First-principles data

An O atom (bonded to 4 In; 2.67 Å from the defect) at an O vacancy with one H 2.5 Å away (charge -1; as H on metal; the missing O was bonded to 4 In; the metals nearest to the vacant site are In at 1.6 Å, In at 1.9 Å, In at 2.4 Å, In at 2.6 Å and Zn at 3.6 Å) in amorphous oxide of In and Zn in the atomic ratio 2:1 was studied in LAK on r2SCAN geometries (remark: such values missed their lab check; a learned potential made the glass; it may ionize in a larger cell; metals trap two of the electrons, and in HSE06 such forms are almost never as stable as charge +1), where its ¹⁷O quadrupole coupling constant (C_Q) equals -2.10 MHz.

An O atom (bonded to 1 Ga and 3 Zn; to 1 Ga and 2 Zn without the defect; 3.26 Å from the defect) at an O vacancy holding two H (charge +2; as one H on metal and a hydroxyl; the missing O was bonded to 4 Zn; nearest metals Zn at 1.8 Å, Zn at 2.1 Å, Zn at 2.7 Å, Zn at 2.9 Å and Ga at 3.5 Å) in a-In–Ga–Zn–O with cation ratio In:Ga:Zn = 1:3:6 was studied in HSE06 on r2SCAN geometries (remark: such values missed their lab check; a learned potential made the glass), where its ¹⁷O quadrupole coupling constant (C_Q) equals 2.75 MHz.

Within r²SCAN, an O atom (of a hydroxyl; neighbours Zn at 1.96 Å (which has 4 O), In at 2.21 Å (6 O), In at 2.39 Å (6 O); H at 1.009 Å; 1.01 Å from the defect) at interstitial H (charge +1; as a hydroxyl; nearest metals Zn at 2.4 Å, In at 2.6 Å, In at 2.7 Å, In at 2.8 Å and Zn at 2.8 Å) in amorphous oxide of In and Zn in the atomic ratio 5:1 (remark: such values missed their lab check; a learned potential made the glass) is found to have a ¹⁷O quadrupole coupling constant (C_Q) of -3.85 MHz and a quadrupolar asymmetry of 0.23.

Within LAK on r2SCAN geometries, an O atom (bonded to 2 In and 1 Ga; to 2 In and 2 Ga without the defect; 3.26 Å from the defect) at two interstitial H from a split H2 (charge 0; as one H on metal and a hydroxyl; the metals nearest to either H are In at 1.7 Å, Ga at 2.5 Å, In at 2.7 Å, In at 2.8 Å and In at 3.0 Å) in amorphous In-Ga oxide (In:Ga = 2:1) (remark: such values missed their lab check; a learned potential made the glass; the sign means little, as η is near 1) is found to have a ¹⁷O quadrupole coupling constant (C_Q) of -2.44 MHz.

Within LAK on r2SCAN geometries, an O atom (bonded to 1 In and 2 Ga; 3.36 Å from the defect) at an O vacancy (charge 0; the missing O was bonded to 1 In and 2 Ga; nearest metals In at 1.4 Å, Ga at 1.8 Å, Ga at 2.3 Å, In at 3.5 Å and In at 3.5 Å) in amorphous In-Ga-Zn oxide (In:Ga:Zn = 3:1:1) (remark: such values missed their lab check; a learned potential made the glass; it may ionize in a larger cell) is found to have a ¹⁷O quadrupole coupling constant (C_Q) of 5.37 MHz.

An O atom (bonded to 3 In; 3.14 Å from the defect) at an O vacancy (charge +2; the missing O was bonded to 2 In and 2 Zn; nearest metals In at 2.1 Å, In at 2.2 Å, Zn at 2.4 Å, Zn at 2.7 Å and Zn at 3.3 Å) in amorphous oxide of In and Zn in the atomic ratio 1:1 was studied in r²SCAN (remark: such values missed their lab check; a learned potential made the glass; the sign means little, as η is near 1), where its ¹⁷O quadrupole coupling constant (C_Q) equals 3.47 MHz and its quadrupolar asymmetry equals 0.92.

An O atom (bonded to 2 In and 1 Ga at 1.91 to 2.15 Å) (the higher in coupling of 2 such) in amorphous oxide of In and Ga in the atomic ratio 1:2 (defect-free, melt-quenched sample 3) was studied in LAK on r2SCAN geometries (remark: such values missed their lab check; a learned potential made the glass), where its ¹⁷O quadrupole coupling constant (C_Q) equals 4.42 MHz.

Within r²SCAN, an O atom (bonded to 1 Ga and 2 Zn; 3.38 Å from the defect) at interstitial H (charge +1; as a hydroxyl; nearest metals Zn at 2.3 Å, Zn at 2.4 Å, Zn at 2.4 Å, Ga at 2.6 Å and Zn at 3.1 Å) in amorphous oxide of Ga and Zn in the atomic ratio 1:5 (remark: such values missed their lab check; a learned potential made the glass; includes a lasting rearrangement of the glass) is found to have a ¹⁷O quadrupole coupling constant (C_Q) of 4.62 MHz and a quadrupolar asymmetry of 0.24.

Within LAK on r2SCAN geometries, an O atom (bonded to 1 In and 2 Ga; 3.07 Å from the defect) at an O vacancy (charge +2; the missing O was bonded to 1 In and 2 Ga; nearest metals Ga at 2.2 Å, In at 2.3 Å, Ga at 2.7 Å, Ga at 2.9 Å and Ga at 3.3 Å) in amorphous In-Ga oxide (In:Ga = 1:5) (remark: such values missed their lab check; a learned potential made the glass) is found to have a ¹⁷O quadrupole coupling constant (C_Q) of 5.34 MHz.

An O atom (bonded to 2 In and 3 Zn; 3.71 Å from the defect) at an O vacancy holding two H (charge +2; as one H on metal and a hydroxyl; the missing O was bonded to 2 In and 2 Zn; nearest metals Zn at 1.8 Å, In at 2.4 Å, In at 2.4 Å, Zn at 2.8 Å and Zn at 3.6 Å) in amorphous oxide of In and Zn in the atomic ratio 1:5 was studied in r²SCAN (remark: such values missed their lab check; a learned potential made the glass), where its ¹⁷O quadrupole coupling constant (C_Q) equals -1.36 MHz and its quadrupolar asymmetry equals 0.83.

Within HSE06 on r2SCAN geometries, an O atom (bonded to 4 In; 2.84 Å from the defect) at interstitial H (charge -1; as a hydroxyl; nearest metals In at 2.6 Å, In at 2.6 Å, In at 2.8 Å, In at 2.9 Å and Zn at 2.9 Å) in a-In–Ga–Zn–O with cation ratio In:Ga:Zn = 10:1:1 (remark: such values missed their lab check; a learned potential made the glass; metals trap two of the electrons, and in HSE06 such forms are almost never as stable as charge +1; includes a lasting rearrangement of the glass) is found to have a ¹⁷O quadrupole coupling constant (C_Q) of 2.19 MHz.

Within HSE06 on r2SCAN geometries, an O atom (neighbours Ga at 1.89 Å (which has 4 O), Ga at 1.91 Å (4 O), Ga at 2.01 Å (5 O); 1.68 Å from the defect) at an O vacancy (charge +2; the missing O was bonded to 3 Ga; nearest metals Ga at 1.6 Å, Ga at 2.0 Å, Ga at 2.1 Å, Ga at 3.6 Å and Ga at 3.6 Å) in amorphous Ga2O3 (remark: such values missed their lab check; a learned potential made the glass; includes a lasting rearrangement of the glass) is found to have a ¹⁷O quadrupole coupling constant (C_Q) of 6.59 MHz and a quadrupolar asymmetry of 0.37.